Relaxed structures from a DFT study of Mn substituting for Sc at the coincidence interface of Al3Sc(111) with Ti-terminated TiN(111)

They can include metastable forms and reference structures, such as a clean host or a free molecule. Learned potentials proposed many of the starting structures, and made any amorphous part.

A slab (Al54MnN36Sc17Ti48, net moment 1.1 μB), relaxed in r2SCAN with the first 36 atoms held:
156
Lattice="8.6688 5.0049 0 -8.6688 5.0049 0 0 0 34.71" pbc="T T F"
N -1.446 0.846 12.681
N 1.444 0.838 12.676
N -2.883 3.336 12.681
N -0.008 3.336 12.681
N 2.896 3.336 12.681
N 5.771 3.336 12.681
N -1.446 5.843 12.676
N 4.333 5.843 12.676
N -4.336 5.851 12.681
N 1.444 5.851 12.681
N 0.006 8.341 12.681
N 2.881 8.341 12.681
Ti 0.006 0.007 13.844
Ti 1.444 2.498 13.844
Ti -5.787 5.012 13.844
Ti -2.884 5.012 13.844
Ti -0.008 5.012 13.844
Ti 2.895 5.012 13.844
Ti 5.772 5.012 13.844
Ti -1.446 7.503 13.844
Ti 4.333 7.503 13.844
Ti -1.446 2.506 13.908
Ti 4.334 2.506 13.908
Ti 1.444 7.511 13.908
Al 0.046 1.645 16.14
Al 2.842 1.645 16.14
Al -7.225 4.228 16.14
Al -1.446 4.228 16.14
Al 4.334 4.228 16.14
Al -2.844 6.65 16.14
Al -0.048 6.65 16.14
Al 5.732 6.65 16.14
Al 2.935 6.65 16.14
Sc -4.336 4.174 16.332
Sc 1.444 4.174 16.332
Sc 7.223 4.174 16.332
Mn 1.443 0.839 4.368
Ti 0.007 0.008 6.524
Ti -4.336 2.51 6.491
Ti -1.427 2.494 6.483
Ti 1.445 2.496 6.524
Ti 4.315 2.494 6.484
Ti -5.787 5.012 6.524
Ti -2.895 5.005 6.491
Ti 0.004 5.004 6.49
Ti 2.885 5.004 6.49
Ti 5.783 5.005 6.49
Ti -1.444 7.515 6.491
Ti 1.444 7.532 6.484
N -2.889 1.673 7.651
N -0.004 1.674 7.682
N 2.893 1.673 7.682
N -4.326 4.169 7.664
N -1.446 4.172 7.651
N 1.444 4.184 7.664
N 4.334 4.172 7.651
N 7.214 4.169 7.664
N -2.892 6.678 7.651
N 0.001 6.677 7.651
N 2.887 6.677 7.651
N 1.444 9.175 7.682
Ti 1.444 0.837 8.913
Ti -5.774 3.337 8.897
Ti -2.887 3.337 8.887
Ti 0 3.346 8.896
Ti 2.888 3.346 8.897
Ti 5.775 3.338 8.886
Ti -4.33 5.839 8.897
Ti -1.446 5.842 8.881
Ti 1.444 5.846 8.886
Ti 4.334 5.842 8.881
Ti 7.218 5.838 8.897
Ti -0.006 8.342 8.897
N -4.332 2.505 10.17
N -1.445 2.505 10.174
N 1.444 2.51 10.178
N 4.333 2.505 10.174
N -5.776 5.006 10.178
N -2.888 5.006 10.17
N 0 5.011 10.17
N 2.888 5.011 10.17
N 5.776 5.006 10.17
N 8.664 5.006 10.178
N -1.449 7.51 10.17
N 1.444 7.512 10.174
Ti -2.893 1.671 11.45
Ti -1.446 4.177 11.45
Ti 4.334 4.177 11.45
Ti -2.889 6.676 11.45
Ti -0.003 6.676 11.45
Ti 2.89 6.676 11.45
Ti 0 1.672 11.453
Ti 2.888 1.672 11.453
Ti -7.225 4.176 11.453
Ti -4.335 4.174 11.452
Ti 1.444 4.176 11.452
Ti 7.222 4.174 11.452
Al 0.017 0.017 18.611
Sc -1.446 2.507 18.59
Al 1.443 2.483 18.61
Sc 4.333 2.507 18.591
Al -5.798 5.021 18.612
Al -2.872 5.022 18.609
Al -0.018 5.021 18.61
Al 2.906 5.022 18.609
Al 5.761 5.02 18.611
Al -1.446 7.488 18.607
Sc 1.443 7.512 18.591
Al 4.332 7.488 18.608
Al -1.447 0.846 20.984
Sc 1.442 0.841 20.971
Al -5.786 3.342 20.985
Al -2.891 3.343 20.981
Al -0.005 3.342 20.984
Al 2.889 3.342 20.983
Al 5.773 3.343 20.982
Sc -1.448 5.846 20.966
Sc 4.332 5.846 20.965
Al -4.338 5.851 20.984
Al 1.443 5.851 20.981
Al -0.001 8.348 20.983
Al -2.889 1.675 23.335
Al 2.885 1.676 23.35
Al -1.444 4.178 23.337
Al 4.326 4.179 23.336
Al -2.898 6.679 23.338
Al -0.006 6.688 23.337
Al 2.888 6.688 23.336
Al -0.002 1.677 23.35
Al -7.228 4.182 23.351
Sc -4.344 4.185 23.361
Sc 1.44 4.174 23.364
Sc 7.225 4.184 23.362
Al -4.346 2.546 25.734
Sc -1.463 2.522 25.663
Sc 4.338 2.523 25.664
Al -2.925 5.008 25.738
Al 0.013 5 25.737
Al 2.862 4.999 25.736
Al 5.799 5.009 25.736
Sc 1.438 7.507 25.664
Al -1.447 7.551 25.735
Al -5.812 5.032 25.85
Al 0.018 0.027 25.855
Al 1.439 2.486 25.855
Sc -1.454 5.858 28.03
Sc 4.325 5.859 28.027
Al -5.699 3.361 28.087
Al 0.034 3.426 28.093
Al 2.838 3.428 28.091
Al -4.305 5.78 28.091
Al 7.175 5.78 28.09
Al -0.099 8.361 28.091
Al -2.889 3.349 28.197
Al 5.759 3.35 28.2
Al 1.437 5.87 28.199
